HSE06 run on β-Si₃N₄, Ge_Si–Hᵢ center, charge 0, spin 1/2, about Cs symmetry, nucleus: N with 3 Si at 1.74 Å, 3.61 Å from the atom with the most spin (remark: this charge is never the stable one) finished: principal component of A(¹⁴N) with the smallest absolute value = 0.83 MHz, ¹⁴N A-tensor eigenvalue of intermediate magnitude = 0.85 MHz, A(¹⁴N) principal value (largest in magnitude) = 3.73 MHz, part of the ¹⁴N hyperfine constant a_iso due to core-electron spin polarization = -0.82 MHz